First-principles data

otherwise bare Si(001)-2×1, band of the bend of SiH bonded to three Si (2 modes per cell) at the reacting site before the step H* + H* → H2(g) (at neighbouring atoms of two dimers in one row (Si-H and Ge-H)), cell covering 2.4 square nanometres; r2SCAN+rVV10; minimum harmonic wavenumber among the band's modes 615 cm-1; max. harmonic freq. in the band 621 cm-1
Ge(110) surface with all other sites capped by H, band of the Ge-H stretch of GeH bonded to three Ge (2 modes per cell) at the reacting site before the step Si2H6(g) → Si2H5* + H* (at two bonded surface atoms (bare Ge and bare Ge)), cell covering 1.4 square nanometres; r2SCAN+rVV10; minimum harmonic wavenumber among the band's modes 2020 cm-1; max. harmonic freq. in the band 2042 cm-1